Bi2AlRuO6 in R-3 was studied in r²SCAN, where its largest local magnetic moment (spin contribution) equals 0.764 Bohr magnetons.

Te-site Sb in antifluorite K₂Te (1 out of 8) was studied in LDA, where its largest local magnetic moment (spin contribution) equals 0.717 Bohr magnetons.

In substituting for Ti in rhombohedral BaTiO3 in R3m (1 in 7) was studied in PBEsol, where its largest local magnetic moment (spin contribution) equals 0.059 Bohr magnetons.

Within revPBE, Mn₃O₄ in I4₁/amd (remark: not the ground state) is found to have a largest local magnetic moment (spin contribution) of 4.517 Bohr magnetons. Experimentally, it has an ordered moment of 3.64 μB (hausmannite, for Mn, 4.7 K, octahedral B site).